{"formula": "CaRh2Ge2", "sg": "I4/mmm", "case": "(100) surface, 4.1 Å film", "xc": "r²SCAN+rVV10", "E_surf [J/m2]": 1.7}
{"formula": "Ta", "sg": "Fd-3m", "xc": "HSE06", "calculated bandgap energy [eV]": 0.0, "expt.": "Ta (Im-3m): band gap 0 eV (a metal, no gap)"}
{"formula": "Ta5W4Al", "sg": "P4/mmm", "case": "(110) surface, 9.2 Å thick", "xc": "HSE12s", "calculated bandgap energy [eV]": 0.0}
{"formula": "ordered W0.625Mo0.375", "sg": "Pmm2", "case": "neutral V_{Mo} (next to 6 Mo and 2 W), W-rich case, periodic cell with 32 atoms", "xc": "PBEsol", "energy of formation [eV]": 3.4}
{"formula": "Fe3As", "sg": "P63/mmc", "case": "(0001) surface, 6.3 Å thick", "xc": "LDA+SOC", "remark": "doubtful: it includes the strain energy of another functional's geometry", "E_surf [J/m2]": 1.8}
{"formula": "Au2InSn2Sb", "sg": "R3m", "case": "neutral V_{Sb}, 24-atom cell, μ_i = μ_i(pure element)", "xc": "vdW-DF-cx", "remark": "doubtful: it includes the strain energy of another functional's geometry", "energy of formation [eV]": 0.6}
{"formula": "Li2O", "sg": "Pnma", "case": "Fe_{Li} (3-fold site), on 1 of 16 sublattice sites", "xc": "r2SCAN", "remark": "doubtful: a label or description may not fit the structure that was computed", "avg. dopant–NN distance (3 neighbors) [Å]": 2.199}
{"formula": "YZr4Ru5", "sg": "P4/mmm", "xc": "PBEsol", "density of states N(E) averaged over approximately E_F ± 0.2 eV [states/eV per atom]": 0.292}